tetragonal La4RuCu3 (P4/mmm, #123) by r2SCAN meta-GGA -> La 5d PDOS at EF (states/eV/La atom) 0.83, La 4f PDOS at EF (states/eV/La atom) 0.11, Ru 4d PDOS at EF (states/eV/Ru atom) 0.70, Cu 3d PDOS at EF (states/eV/Cu atom) 0.12